Simulation summary

r2SCAN+rVV10//rev-vdW-DF2 gives the reaction HfCp(NH)Cl2* → Hf(HCl)CpNCl* on Hf/N-terminated HfN(100) (remark: this method puts whole depositions too far uphill) a reaction energy at infinite separation of the adsorbed species of 2.80 eV.
r2SCAN+rVV10//rev-vdW-DF2 predicts that the elementary step Ti(C6H6)2* → Ti(C6H6)* + C6H6* on Ti5Si3(0001) with mixed Si/Ti termination (remark: this method puts whole depositions too far uphill; run without spin, with rev-vdW-DF2's change with spin added; the program warned about an electronic state) has a reaction energy at infinite separation of the adsorbed species of -1.62 eV.
RPBE//rev-vdW-DF2 predicts that the reaction cyclo[CCCHCHCHCH]* → CCHCHCHCHC* on Si-terminated Mo5Si3(110) (remark: not checked against measurements) has a reaction energy at infinite separation of the adsorbed species of 0.95 eV.
optB88-vdW//rev-vdW-DF2 gives N2O(ads) → N2(ads) + O(ads) on Mo(110) at an O precoverage of 10.7 nm⁻² (cell cross-section 1.12 nm^2) (remark: not checked against measurements; the layer rearranges into a higher form than its reference, and a lower one may exist; an adsorbed state may be short-lived; it may split as it lands; the layer has a lower arrangement that the search missed) a reaction energy at infinite separation of the adsorbed species of -3.17 eV.